compound	space group	lab value	functional	incompressibility [GPa]
ordered Sr0.25Ca0.75MgSi2O6	P2	-	r²SCAN+rVV10	123
orthorhombic calcium bismuth tantalate	-	-	r²SCAN+rVV10	88
HgP2	P63/mmc	-	r²SCAN+rVV10	33
Heusler GaMnRu2	Fm-3m	-	r2SCAN meta-GGA	226
AgIr2	P-3m1	-	r2SCAN meta-GGA	243
GaSr6N5	P6_3/mcm	-	r²SCAN+rVV10	69
ThY8N6	R-3	-	r2SCAN meta-GGA	103
Ga4Dy3	Immm	-	r2SCAN meta-GGA	77
Sn2MnLi4Se7	Cc	-	r2SCAN meta-GGA	31
AlAu3Na4	I4/mcm	-	r2SCAN meta-GGA	33
SrYAgS3	Cmcm	-	r²SCAN+rVV10	59
SrSeO4	P21/c	-	r2SCAN meta-GGA	61
InSc2C	P6_3/mmc	-	r²SCAN+rVV10	93
ScSnH	P-6m2	-	r2SCAN meta-GGA	79
Sc2O	Fd-3m	-	r2SCAN meta-GGA	109
AgSbTe	Pnma	-	r²SCAN+rVV10	41
Bi2O5B	Cmc2_1	-	r2SCAN meta-GGA	84
Ca2Pt3Sn5	Cmc21	-	r2SCAN meta-GGA	92
Dy2GaSn	P21/m	-	r²SCAN+rVV10	77
TiSCl	Pmmn	-	r²SCAN+rVV10	33
GaIrCa	Pnma	-	r2SCAN meta-GGA	104
FeBi2O6	P312	-	r²SCAN+U	138
chalcopyrite lithium indium telluride	I-42d	-	r²SCAN+rVV10	28
Ru3Si	P4/mmm	-	r2SCAN meta-GGA	304
Tb3ReB7	Cmcm	-	r2SCAN meta-GGA	175
HfWO4	I41/amd	-	r²SCAN+U	287
InZn2PN4	I-4	-	r²SCAN+rVV10	183
RhTiAs	Pnma	-	r2SCAN meta-GGA	194
Sn4NaS8	C2/m	-	r²SCAN+rVV10	29
GaPd8Ge2	C2/m	-	r2SCAN meta-GGA	160
pyrite iron(II) disulfide	Pa-3	bulk modulus = 147.9 GPa (pyrite, from single-crystal elastic constants)	r²SCAN+rVV10	162
Al8Mn2Li	P2_1/c	-	r2SCAN meta-GGA	74